Calculated properties

r2SCAN+rVV10 gives trigonal lanthanum oxyselenide (0001)/hexagonal tungsten disulfide (0001) a work of separation of 0.394 J/m², a shortest distance across of 3.02 Å and an interface dipole of -0.183 eV.

r2SCAN+rVV10 gives rocksaline MgMoN2(0001)/monoclinic ScAl3N4(010) [wurtzite (11-20)] a work of separation of 1.93 J/m², a shortest distance across of 2.00 Å and an interface dipole of 0.592 eV.

r2SCAN+rVV10 with HSE06 band edges gives I4/m Ba2CaWO6(112) on F-43m SiC(110) a valence offset (film less substrate) of -2.70 eV and a conduction offset (film less substrate) of -0.676 eV.

a dielectric-dependent hybrid with spin–orbit coupling predicts that the BiAl0.5Lu0.5O3/KTa0.75Nb0.25O3 interface on a (001) K0.5Na0.5SbO3 substrate has a hole barrier from the first layer into the second of 0.615 eV, a computed first layer's gap of 3.41 eV and a computed second layer's gap of 3.56 eV.

r2SCAN+rVV10 predicts that bcc lithium(110)/tetragonal Ti3Ge(110), coincidence cell 4 has a work of separation of 1.55 J/m², a shortest distance across of 2.52 Å and a contact potential of -0.589 eV.

r2SCAN+rVV10 gives α-W(110)/perovskite calcium stannate (010), coincidence cell 3 a shortest distance across of 1.94 Å and an interface dipole of 0.663 eV.

r2SCAN+rVV10 predicts that bcc potassium(110)/monoclinic zinc metasilicate (010) has a shortest distance across of 2.53 Å and an interface dipole of -1.55 eV.

r2SCAN+rVV10 gives hexagonal palladium silicide (0001)/fluorite-type nickel disilicide (111) a work of separation of 2.94 J/m², a shortest distance across of 2.26 Å and a contact potential of 0.0304 eV.

r2SCAN+rVV10 gives I4/m Nb5Te4(100) on F-43m ZnTe(110) (remark: this method failed a lab check: work of separation) a work of separation of 0.146 J/m².

r2SCAN+rVV10 predicts that face-centered cubic silver(100)/olivine-type beryllium aluminate (010) has a shortest distance across of 2.39 Å and an interface dipole of 0.0971 eV.

r2SCAN+rVV10 predicts that Pm-3m ThTe(110) on P63/mmc Ti(0001) has a work of separation of 2.72 J/m², a shortest distance across of 2.77 Å and a contact potential of -2.06 eV.

r2SCAN+rVV10 gives F-43m InP(110) on Pm-3m SrZrO3(110) a work of separation of 1.33 J/m², a shortest distance across of 2.13 Å and an interface dipole of 1.35 eV.

r2SCAN+rVV10 gives M'-GdTaO4(010)/titanium dioxide (100) [P42/mnm] a work of separation of 0.714 J/m², a shortest distance across of 1.99 Å and an interface dipole of -0.531 eV.

r2SCAN+rVV10 predicts that tetragonal cadmium germanium arsenide (101)/cubic cadmium selenide (110) has a work of separation of 0.591 J/m², a shortest distance across of 2.57 Å and an interface dipole of -0.484 eV.

r2SCAN+rVV10 with HSE06 band edges gives an α-Ta(110)/orthorhombic AgCu2PS4(110) stack (remark: this method failed a lab check: a barrier's change between two metals on one substrate) an electron barrier of 1.81 eV and a hole barrier of 0.685 eV.

r2SCAN+rVV10 predicts that rhombohedral NaHoS2(10-14)/hexagonal tungsten diselenide (0001) has a work of separation of 0.327 J/m², a shortest distance across of 3.54 Å and an interface dipole of 0.0216 eV.

DFT-r2SCAN gives aluminum oxyfluoride in #62 a volume of 10.3 Å³ per atom.

DFT-r2SCAN predicts that Cd2MgS3 in #36 has a formation energy of -1.09 eV per atom.

r2SCAN+rVV10 predicts that hexagonal carbon(0001)/tetragonal Ag2BaGeS4(110) (remark: this method failed a lab check: work of separation) has a work of separation of 0.294 J/m².

r2SCAN+rVV10 with HSE06 band edges gives an orthorhombic scandium monosilicide (010)/β-Zr2N2S(0001) stack (remark: this method failed a lab check: a barrier's change between two metals on one substrate) an electron barrier of -0.141 eV and a hole barrier of 1.57 eV.

r2SCAN+rVV10 with HSE06 band edges predicts that P63mc CdSe(10-10) on Pnma ThS2(001) has a valence offset (film less substrate) of -0.447 eV and a conduction offset (film less substrate) of -0.637 eV.

r2SCAN+rVV10 with HSE06 band edges predicts that Fm-3m Cu(100) on I4/mmm Ba2ZnN2(001) (remark: this method failed a lab check: a barrier's change between two metals on one substrate) has an electron barrier of 0.721 eV and a hole barrier of 0.463 eV.

r2SCAN+rVV10 predicts that tantalum nitride (10-10) [P-6m2]/orthorhombic calcium zirconate (010) (remark: this method failed a lab check: work of separation) has a work of separation of 1.74 J/m².

r2SCAN+rVV10 predicts that Cc Cu2GeS3(010) on F-43m TiNiSn(110) has a work of separation of 2.13 J/m², a shortest distance across of 2.21 Å and an interface dipole of 0.682 eV.

r2SCAN+rVV10 predicts that Fd-3m LaMg2(110) on R-3m RbTbS2(10-14) has a shortest distance across of 2.45 Å and an interface dipole of 1.22 eV.

DFT-r2SCAN predicts that As2LaRh2 in #129 has a bulk modulus of 142 GPa.

r2SCAN+rVV10 with HSE06 band edges gives a film of cubic cadmium sulfide (110) on cubic gallium arsenide (110) a valence offset (film less substrate) of -1.43 eV and a conduction offset (film less substrate) of -0.623 eV.

r2SCAN+rVV10 predicts that cubic thorium mononitride (100)/orthorhombic strontium stannate (010) (remark: this method failed a lab check: work of separation) has a work of separation of 2.93 J/m².

r2SCAN+rVV10 with HSE06 band edges gives a fcc palladium(100)/orthorhombic InGaN2(010) [wurtzite (10-10)] stack, coincidence cell 2 (remark: this method failed a lab check: a barrier's change between two metals on one substrate) an electron barrier of 0.521 eV and a hole barrier of 1.07 eV.

r2SCAN+rVV10 with HSE06 band edges predicts that the 2D heterostructure PtTeSe/Mo0.25W0.75Te2 (remark: this method failed a lab check: barrier for holes) has a hole barrier from the lower sheet into the upper of 0.567 eV.

r2SCAN+rVV10 predicts that fcc platinum(111)/tetragonal cadmium diarsenide (110) has a shortest distance across of 2.38 Å and an interface dipole of 0.911 eV.

r2SCAN+rVV10 with HSE06 band edges predicts that R-3m TlSbTe2(10-14) on Pm-3m BaSnO3(100) has a valence offset (film less substrate) of 2.59 eV and a conduction offset (film less substrate) of 0.118 eV.